Simulation summary

Crystal & Space group & Case & Functional & Result & lab value \\
\hline
Pd2 Si3 & P63/mmc & - & hybrid DFT (HSE06) & formation energy -0.36 eV/atom & - \\
Al4 As4 In1 N1 & Imm2 & - & MACE-MPA-0 (machine-learned potential) & shear modulus (Hill average) 31.26 GPa; Young's modulus (Hill average) 82.81 GPa; highest zone-centre vibration of the computed cell 637.3 cm⁻¹; energy of mixing from In5NAs4 and Al5NAs4 in the Imm2 structure -3.431 meV/atom; Poisson's ratio (Hill average) 0.324; longitudinal speed of sound in a polycrystal 5.389 km/s & - \\
Ca2SeTe & R-3m & - & DFT (r2SCAN) & density 4.061 g/cm³; mean distance to the nearest neighbour 3.051 Å; lattice constant a 4.355 Å; lattice constant c 21.42 Å; mean distance from the Ca site to its 6 nearest neighbours 3.085 Å & - \\
Ba1 O3 Pb1 Sn1 & Cc & - & DFT (r2SCAN) & mean electronic relative permittivity 5.172; long-wavelength refractive index (mean over directions) 2.274 & - \\
Pt1 Si2 Zr2 & P4/mbm & - & PET-OMat-S (machine-learned potential) & volume 17.0 Å³/atom & - \\
Be1 O1 & F-43m & at a pressure of 2 GPa & vdW-DF3-opt1 & computed band gap 6.94 eV & Be1 O1 (P63mc) at ambient pressure: band gap = 10.4 eV \\
C1 O1 Ta2 & P4/mmm & cell parameters taken from Zr2CO & DFT (r2SCAN) & density of states within about 0.2 eV of the Fermi level 0.545 states/eV per atom; mean Fermi velocity 5.877 10⁵ m/s & - \\
As1 Co4 Ni4 P3 & I4mm & at a pressure of 10 GPa & PET-OMAD-S (machine-learned potential) & volume 10.7 Å³/atom & - \\
InGa2AlSb4 & I-4 & - & hybrid DFT (HSE06) & volume 30.5 Å³/atom & - \\
Ge2 Ti1 & I4/mmm & - & SevenNet-0 (machine-learned potential) & lowest optical phonon at the zone centre (negative if imaginary) 80.99 cm⁻¹ & - \\
Al2 Se5 & I4/m & - & SevenNet-0 (machine-learned potential) & volume 26.4 Å³/atom & - \\
Al1 Cd1 N3 Si1 & P21 & biaxial ε∥ = +3%, (100) plane & DFT (r2SCAN) & lowest optical phonon at the zone centre (negative if imaginary) 108.8 cm⁻¹ & - \\
Cd1 O1 Sc3 & Pm-3m & - & r2SCAN+rVV10 & volume 17.3 Å³/atom & - \\
TiIrCuAl & F-43m & - & MS-B86bl & formation energy -0.70 eV/atom & - \\
Mo1 N6 Ti5 & P4/mmm & - & DFT (PBEsol) & density of states within about 0.4 eV of the Fermi level 0.467 states/eV per atom; shear modulus (Hill average) 175.4 GPa; Young's modulus (Hill average) 443.0 GPa; elastic constant C11 540.6 GPa; elastic constant C12 259.9 GPa; elastic constant C13 132.4 GPa & - \\
CoBiS & Pmn21 & +1.5% biaxial strain in the (010) plane & DFT (PBEsol) & density of states within about 0.2 eV of the Fermi level 0.457 states/eV per atom; energy relative to the unstrained cell 4.525 meV/atom; mean in-plane stress, positive in tension 2.723 GPa & - \\